a BeWN2(20-21) slab (P63mc) was studied in DFT-r2SCAN (remark: may be polar), where its surface energy equals 2.63 J/m2.
Within DFT-r2SCAN, MgCdBe2S4 (Pc) is found to have a volume of 18.6 Å³/atom.
Within DFT-r2SCAN, Mg4Ta3Mo6Ga2C6 (C2/m) is found to have a net magnetic moment of 0.00 μB/atom.
Pb2Ta2O7 (C2) was studied in DFT-r2SCAN, where its net magnetic moment equals 0.00 μB/atom.
Within DFT-r2SCAN, ZrSiP (P4/nmm) is found to have a net magnetic moment of 0.00 μB/atom.
Within DFT-r2SCAN, a Ba8Hf3Sb4O24(010) slab (Cmmm) (remark: may be polar) is found to have a surface energy of 1.33 J/m2.
Within DFT-r2SCAN, a CaCuAl(211) slab (Imma) is found to have a work function of 3.11 eV.
Na4CaCr3O12 (Ia-3) was studied in DFT-r2SCAN, where its density equals 3.01 g/cm³, its energy above competing phases equals 20 meV/atom and its cohesive energy equals 4.73 eV/atom.
Within DFT-r2SCAN, V4TcRu (Cmmm) is found to have a formation energy of -0.40 eV/atom.
Within HSEsol, Zn3BeTe4 (P-43m) is found to have a formation energy of -0.55 eV/atom.
Within DFT-r2SCAN, the (1-10) surface of La3Mg4Cd4Hf2Ta3O24 (P1) is found to have a surface energy of 1.37 J/m2.
Within DFT-r2SCAN, Zn3SnMo4O16 (Cm) is found to have a formation energy of -1.89 eV/atom.
Ba6SrCuSn8O24 (Pmm2) was studied in r²SCANh, where its largest atomic moment equals 0.68 μB and its magnetisation equals 0.00 T.
Mg7Zn8Os(CO3)16 (R-3) was studied in DFT-r2SCAN, where its shear modulus equals 64 GPa and its Young's modulus equals 166 GPa.
Ga3Mo6N4 (P-6m2) was studied in DFT-r2SCAN, where its shear modulus equals 127 GPa and its Young's modulus equals 325 GPa.
Ba2Bi2O5 (P21/c) was studied in DD-RSH-CAM with spin-orbit coupling, where its computed band gap equals 3.58 eV.